Simulation summary

isolated slab with 8 metal-atom layers built from bulk ferroelectric Pca21 HfO2 in the (101) orientation, polar axis c, with 1 × (O²⁻ added on the positive face and O²⁻ taken off on the negative face) per 36 Å² cell | r2SCAN+rVV10 (remark: not checked against measurements) | cation layer 7–8 spacing change vs. bulk (layer 1 at the positive polar face): -6.4 %
isolated slab with 8 metal-atom layers built from bulk ferroelectric Pca21 Hf0.5Zr0.5O2 in the (110) orientation, c-axis polarization, alternating hafnium and zirconium planes, H2O uptake of 2 per 37 Å² per side | r2SCAN+rVV10 (remark: not checked against measurements; sensitive to the arrangement of H) | expansion (+) or contraction (−) of the 7–8 cation layer spacing relative to bulk (numbering starts at the face with the higher vacuum level): 0.3 %
isolated slab with 8 metal-atom layers built from bulk P21/c ZrO2 in the (-111) orientation, 4 H2O adsorbed on each surface per 44 Å² cell | r2SCAN+rVV10 (remark: not checked against measurements; some molecules are loosely bound and turn easily; sensitive to the arrangement of H) | expansion (+) or contraction (−) of the 7–8 cation layer spacing relative to bulk (numbering starts at the face with the higher vacuum level): 0.0 %
unsupported (001) slab of rutile SnO2 (space group P42/mnm) containing 16 cation layers, without adsorbed species | r2SCAN+rVV10 (remark: this method missed its lab check) | (d_7,8 − d_bulk)/d_bulk for cation planes numbered from the surface (mean over both sides of the slab): -1.0 % | (d_8,9 − d_bulk)/d_bulk for cation planes numbered from the surface (mean over both sides of the slab): 1.0 %
a free-standing (100) film of 10 cation layers cut from rutile (P42/mnm) TiO2, bare | r2SCAN+rVV10 (remark: this method missed its lab check) | expansion (+) or contraction (−) of the 7–8 cation layer spacing relative to bulk (numbering starts at the face with the higher vacuum level): -0.7 % | expansion (+) or contraction (−) of the 8–9 cation layer spacing relative to bulk (numbering starts at the face with the higher vacuum level): 1.8 % | expansion (+) or contraction (−) of the 9–10 cation layer spacing relative to bulk (numbering starts at the face with the higher vacuum level): -2.3 %